Simulation summary

r²SCAN+rVV10 gives MeOH adsorbed on α-quartz SiO2(0001) with 9.7 geminal silanols per nm² (molecular adsorption, coverage 0.70 nm⁻²) a shortest hydrogen bond (O-H···O, from the surface's H to the acceptor) of 1.55 Å, a largest change in O-H bond length on adsorption of 0.017 Å, a largest change in C-O bond length on adsorption of 0.008 Å and a largest change in C-H bond length on adsorption of -0.004 Å.